First-principles data

* BaCa3Zr4O12 (P-42m): r²SCAN (remark: doubtful: the cell and its end members may not have kept one structure) enthalpy of mixing ΔH_mix from the I4/mcm end members BaZrO₃ and CaZrO₃ 15.75 meV atom⁻¹